r²SCAN on r²SCAN+rVV10 geometries predicts that a t-Hf0.5Zr0.5O2 (101) slab in vacuum (P42/nmc, 6 cation layers) (indexed on a 3.6 × 3.6 × 5.2 Å cell, Hf and Zr in alternate planes, bare, doped with 1 La for Hf and 1 interstitial H per 45 Å² cell, dopants in the outermost cation layer) (remark: the same calculation in r2SCAN+rVV10 missed its lab check; the doped film is only metastable with the dopants in the middle) has a segregation energy from the film's middle (negative if favorable) of -2.576 eV per La.